Computed values

| compound | case | functional | remark | result |
|---|---|---|---|---|
| SiO2(101) surface (α-cristobalite) bearing 4.9 OH/nm² as single silanols | reaction O-H* + CoCp2 → O-Co(C5H5)* + CpH (first ligand exchange), surface supercell of 1.63 nm² | r2SCAN+rVV10 | this method missed its lab check on barriers; a higher saddle may lie on the way; a spin crossing wasn't calculated | energy barrier measured from the adsorbed state 1.16 eV; TS energy vs. separated reactants 0.42 eV; reverse activation barrier measured from the adsorbed final state 0.78 eV |
| dimerized Si(100)-(2×1), θ(H) = 1 ML, one H on every dimer atom | reaction Si-H* + MoCl5 → Si-Cl* + MoHCl4 (ligand's swap with surface hydrogen), surface supercell of 1.18 nm² | rev-vdW-DF2//r2SCAN+rVV10 | not checked against measurements | energy barrier measured from the adsorbed state 0.64 eV; TS energy vs. separated reactants -0.08 eV; reverse activation barrier measured from the adsorbed final state 0.45 eV; overall energy barrier including desorption (largest rise from any state to a later one) 0.64 eV |